crystal & symmetry & method & mean nearest-neighbour (NN) distance of germanium for a coordination number of 7 [angstrom] \\
\hline
CoPdPt$_{6}$Ge$_{4}$ & Pm, no. 6 & GGA-PBEsol & 2.519 \\